Computed values

Formula; System; Theory; Remark; Result
5-layer stack of BN in Ab Bc Ab Ca Ab stacking; anion positions in capital letters, lowest atomic plane first; r²SCAN+rVV10; not checked against measurements; "EC(M) − E_vac,top -1.210 eV; wavefunction weight on layer 1 from the bottom at the conduction band edge Ec 7 %; wavefunction weight on layer 2 from the bottom at the conduction band edge Ec 48 %; wavefunction weight on layer 3 from the bottom at the conduction band edge Ec 28 %; wavefunction weight on layer 4 from the bottom at the conduction band edge Ec 13 %; wavefunction weight on layer 5 from the bottom at the conduction band edge Ec 3 %"
5-layer stack of WS2 in AbA BcB CbC AcA CbC stacking; anion positions in capital letters, lowest atomic plane first; r²SCAN+rVV10; not checked against measurements; "EC − E_vac,top at 0.53 of the Γ→K path -4.089 eV; wavefunction weight on layer 1 from the bottom at the conduction band edge Ec 9 %; wavefunction weight on layer 2 from the bottom at the conduction band edge Ec 23 %; wavefunction weight on layer 3 from the bottom at the conduction band edge Ec 31 %; wavefunction weight on layer 4 from the bottom at the conduction band edge Ec 29 %; wavefunction weight on layer 5 from the bottom at the conduction band edge Ec 8 %"
5-layer stack of WSe2 in AbA BcB CaC AcA CaC stacking; anion positions in capital letters, lowest atomic plane first; HSE06 on r²SCAN+rVV10 geometries; not checked against measurements; "EC − E_vac,top at 0.53 of the Γ→K path -3.633 eV; wavefunction weight on layer 1 from the bottom at the conduction band edge Ec 13 %; wavefunction weight on layer 2 from the bottom at the conduction band edge Ec 26 %; wavefunction weight on layer 3 from the bottom at the conduction band edge Ec 29 %; wavefunction weight on layer 4 from the bottom at the conduction band edge Ec 24 %; wavefunction weight on layer 5 from the bottom at the conduction band edge Ec 9 %"
a 5-layer stack of MoS2 in AbA BcB AbA BcB CbC stacking; sites lettered from the bottom, anions in capitals; r²SCAN+rVV10; not checked against measurements; "CB edge position (K point) vs. top vacuum level -4.444 eV; wavefunction weight on layer 1 from the bottom at the conduction band edge Ec 0.00 %; wavefunction weight on layer 2 from the bottom at the conduction band edge Ec 0.00 %; wavefunction weight on layer 3 from the bottom at the conduction band edge Ec 100 %; wavefunction weight on layer 4 from the bottom at the conduction band edge Ec 0.00 %; wavefunction weight on layer 5 from the bottom at the conduction band edge Ec 0.00 %"